## strontium nickel oxide Sr9Ni7O21 [R-3c]
r2SCAN+U shifted to the HSE06 gap results
calculated energy difference ΔE (absorption onset minus band gap): 0.04 eV
direct optical absorption onset E_onset at 10 μm⁻¹: 3.11 eV
α_dir(589 nm): 0.00 per μm
η_max of an ideal 0.5 μm thick solar cell (direct transitions only): 8.8 %